{"compound": "Zn2Fr2Te3(010) slab", "space_group": "C2/m, No. 12", "system": "thickness t = 8.9 Å", "method": "PBEsol", "remark": "doubtful: the cells may differ in a second way, such as a distortion that only some of them made, so their differences needn't come from the stated change", "calculated minimum direct band gap [eV]": 1.776}
{"compound": "IrO2", "space_group": "P42/mnm, No. 136", "method": "PBEsol", "a [Å]": 4.472, "c [Å]": 3.153, "lab value": "a = 4.49, c = 3.14 Å (rutile)"}